Computed values

HSE06 hybrid DFT run on Ta₄CuTe₄Se₄ [I4̄m2], niobium-for-tantalum substitution, 1 of 8 replaced finished: density of states within about 0.4 eV of the Fermi level = 0.528 states/eV per atom